Crystal, Space group, Functional, Theoretical density [g/cm^3], Decomposition energy ΔE_d (compound minus competing phases) [meV atom⁻¹], Cohesive energy of the solid [eV atom⁻¹]
orthorhombic Os₂RaO₆, "Cmcm, orthorhombic", r2SCAN, 9.23, 31, 5.49